bare Ta(110) slab, surface Ta atom (bonded to 10 Ta, and to N of the adsorbate; 0.2 Å above the adsorbate-free surface's top heavy atom; one of 2 alike) beside intact adsorbed HfCp(NMe2)3, coverage 0.81 per nm² by r2SCAN on r2SCAN+rVV10 geometries (remark: partly dissociated, with a bond stretched by over 18%) -> Bader charge on Ta in the ground state 0.14 e, Bader atomic charge q(Ta) in the core-hole final state, hole charge counted -0.61 e, initial-state Ta 4f7/2 CLS range over like atoms (max − min) 0.27 eV